Computed values

Formula	Space group	Functional	Result
HgCd₂O₂Cl₂	C2/m	DFT-r2SCAN	hole mass (along b) 1.1 m_e; hole mass (at 2° from a) 2.2 m_e; hole mass (at 2° from the normal to the ab plane) 11 m_e
Na₂HgO₂	I4/mmm	DFT-r2SCAN	hole mass (in the ab plane) 2.8 m_e; hole mass (along c) 3.9 m_e
CsPm(SeO4)2	P-3	DFT-r2SCAN	hole mass (in the ab plane) 6.6 m_e; hole mass (along c) 8.9 m_e
TlHgAsS₃	Cmce	r2SCAN+rVV10	hole mass (along a) 0.93 m_e; hole mass (along c) 1.9 m_e; hole mass (along b) 2.6 m_e